compound & space group & case & functional & remark & result \\
\hline
layered hexagonal AlN, held flat, with Si substituted on 6.25% of cation sites and 2.08% of cation sites left vacant for charge compensation & - & on a wurtzite-phase (0001) template at -2% epitaxial strain, single quasirandom Al$_{44}$Si$_3$N$_{48}$ supercell & r2SCAN & not checked against measurements & lattice constant a 3.036 Å; lattice constant c 4.608 Å \\
3C-gallium(III) phosphide & - & complex formed by Zn substituting for Ga and a P-site vacancy (Zn$_\text{Ga}$–V$_\text{P}$), charge +1, spin 1/2, about C3v symmetry, nucleus: P with 4 Ga at 2.36 Å, 5.8 Å from the atom with the most spin, mean of 3 alike & HSE06 & this charge is never the stable one; the isotropic part lacks core polarization & principal ³¹P hyperfine value (smallest in size) 10.8 MHz; principal ³¹P hyperfine value (middle in size) 11.0 MHz; principal ³¹P hyperfine value (largest in size) 19.5 MHz \\
HfZrO4 & Pc & F on O's site next to W on Hf's site, polar orthorhombic phase, Hf and Zr in alternate (001) planes, charge 0, spin 3/2, on the O site with 2 Hf and 1 Zr at a mean 2.11 Å, about C1 symmetry, nucleus: Zr with 7 O at 2.04 to 2.29 Å, 3.42 Å from the atom with the most spin & PBEsol on HSE06 geometries & hardly checked against measurements for such a metal; the isotropic part lacks core polarization & axial ⁹¹Zr hyperfine coupling b (A∥ = a + 2b) -0.34 MHz \\
an O vacancy with added N near the interface of Al2O3 on 4H-SiC(0001) & - & 0.8 Å into the amorphous Al2O3 from interface 1, the Si face, (0001), of 4H-SiC against Al2O3 & HISS & one site in one model; not checked against measurements & binding energy (positive if bound) relative to a free N atom (charge +1 before and after) 3.87 eV \\
CCHCHCHC* dissociation to CCHCCHC* + H* over Si-terminated TiSi(210) (lattice constants b < c < a) & - & - & harmonic transition-state theory on optB88-vdW//rev-vdW-DF2 & the same calculation in rev-vdW-DF2 missed its lab check on barriers & log10 of the forward rate constant in s⁻¹ (200 °C) 1.7; log10 of the forward rate constant in s⁻¹ (300 °C) 3.7; log10 of the forward rate constant in s⁻¹ (400 °C) 5.1; log10 of the backward rate constant in s⁻¹ (300 °C, per site at unit coverages) 5.9 \\
amorphous phase of In-Ga-Zn-O with 5:1:3 cation stoichiometry & - & O atom (bonded to 2 In and 1 Ga at 1.81 to 2.20 Å), pristine, quenched model 5 & r2SCAN & such values missed their lab check; a learned potential made the glass & quadrupole coupling C_Q of ¹⁷O 5.27 MHz; field-gradient asymmetry η 0.47 \\
initially bare TiN(100), then modified (N replaced by 2 O: 5.6 per nm²) & - & recoil ejection of TiO from the surface, kick along the outward normal to the group TiO as a whole with ligands that it shared with its neighbours, which has 1 Ti-N, 3 Ti-O and 1 O-Ti bonds to the surface and whose Ti is outermost, 0.71 nm² cell at 0 K, one trajectory after a recoil of 13.4 eV & r2SCAN molecular dynamics & - & rise of the TiO (at 92.98 fs) 3.53 Å; rise of the TiO (at 124.52 fs) 4.02 Å \\
unpassivated Ge(100) p(2×2) surface with buckled dimers & - & reaction ZrCl4 → ZrCl3* + Cl* (dissociative adsorption), periodic surface cell, 1.28 nm² & transition-state theory on HSE06-D3(BJ)//r2SCAN+rVV10 & r2SCAN+rVV10 missed its lab check on barriers & log10 of the rate constant of crossing the barrier in s⁻¹ (from the adsorbed state, 100 °C) 10.6; log10 of the rate constant of crossing the barrier in s⁻¹ (from the adsorbed state, 200 °C) 11.0; log10 of the rate constant of crossing the barrier in s⁻¹ (from the adsorbed state, 300 °C) 11.3; log10 of the rate constant of crossing the barrier in s⁻¹ (from the adsorbed state, 400 °C) 11.5 \\
N diffusion along the coincidence interface of Ru(0001) with β-Si3N4(0001) & - & periodic interface cell with 25:3 surface cells, 30° between the lattices, Si$_3$N$_4$ strain 2.6% × 2.6% & RPBE & the same calculation in r2SCAN missed its lab check; an idealized interface & migration barrier of the interstitial N (along [2-1-10]) 2.41 eV; migration barrier of the interstitial N (along [01-10]) 2.41 eV \\
CH on O-precovered Ir(211) (3.7 O/nm²) & - & cell cross-section 1.09 nm^2 & rev-vdW-DF2 & this method missed its lab check on clean surfaces & formation energy (against CH4(g) and H2(g)) 0.75 eV; change in adsorption energy from the clean surface (positive if weaker) 0.30 eV \\
amorphous phase of In-Ga-Zn-O with 1:3:2 cation stoichiometry & - & Ga atom (bonded to 5 O; 3.29 Å from the defect) at interstitial H (charge -1; as H on metal; nearest metals In at 1.9 Å, Ga at 1.9 Å, Zn at 2.0 Å, Ga at 3.1 Å and Ga at 3.3 Å) & LAK on r2SCAN geometries & such values missed their lab check; a learned potential made the glass; usually not the lowest form at this charge & quadrupole coupling C_Q of ⁷¹Ga 20.7 MHz \\
the transition state of the gas-phase protolysis WBr5 + PH3 → W(PH2)Br4 + HBr & - & doublet path & ωB97X-D3(BJ) & - & W-Br distance (breaking bond) 2.78 Å; W-Br Mayer bond order (breaking bond) 0.49; H-P distance (breaking bond) 1.92 Å; H-P Mayer bond order (breaking bond) 0.26; W-P distance (forming bond) 2.53 Å; W-P Mayer bond order (forming bond) 0.91 \\